Simulation summary

Formula; Symmetry; System; Theory; Remark; Result
monoclinic HfO2; P21/c; Al on Hf's site next to Ba on Hf's site, charge -3, atom: Ba with 8 O at 2.39 to 3.20 Å, part of the defect; HSE06 ΔSCF on r2SCAN geometries; such values missed their lab check, which had only other elements; Ba 3d core-level shift with respect to Ba_Hf in the -2 charge state 0.14 eV
dissociation of adsorbed (CH3)2NNH2 into adsorbed CH3N(CH2)NH2 and H on CO-precovered Ru(0001) (9.8 CO per nm²); -; lateral cell area: 1.02 nm²; RPBE//rev-vdW-DF2; "the layer rearranges into a higher form than its reference, and a lower one may exist; any barrier to entering the layer is left out"; E_TS − E(gas-phase reactant) 1.64 eV